Computed values

crystal; space group; system; functional; remark; highest zone-center phonon [cm-1]
O6 Sc1 Sr2 Ta1; P4/mmm; -; HSE06; without LO-TO splitting; 864
Al1 Cu1 Te2; Pm; -; PET-OMAD-S+D3(BJ) (machine-learned potential); "doubtful; without LO-TO splitting"; 359
Rb3BAs2; C2/c; -; r2SCAN; without LO-TO splitting; 993
Al4 As3 Bi1; P-43m; fixed Ga4As3Bi cell; MACE-MPA-0 (machine-learned potential); without LO-TO splitting; 322
Hg2Mg4SeTe5; P3m1; +0.8% uniaxial strain along [11-20]; r2SCAN; without LO-TO splitting; 299
D022 TiAl3; -; -; LDA; without LO-TO splitting; 357
Co1 Mn1 Ni4; Pmm2; under an applied pressure of 5 GPa; PBEsol; without LO-TO splitting; 303
Pd1 Zn1 Zr4; P4/mmm; -; PET-OMat-S (machine-learned potential); without LO-TO splitting; 203
Ti8PbGe3; Imm2; at 7.5 GPa; r2SCAN; without LO-TO splitting; 335
Cu2HgTiSSe3; Cm; +4.5% shear strain between [001] and [010]; r2SCAN; without LO-TO splitting; 391
ordered Mg0.5Cd0.5Te; Pmc21; -; PBEsol; without LO-TO splitting; 252
Ge2 Si4 Ti2 W1; C222; -; PBEsol; without LO-TO splitting; 411
F6 Pd1 Ru1; R-3; -; PBEsol; without LO-TO splitting; 555
Se2 Sn1; R-3m; -; r2SCAN+rVV10; without LO-TO splitting; 252
Al1 Cl3; R-3; under an applied pressure of 6 GPa; r2SCAN+D3(BJ); without LO-TO splitting; 471
Ge1 Mn3; P63/mmc; -; r2SCAN; "doubtful; without LO-TO splitting"; 274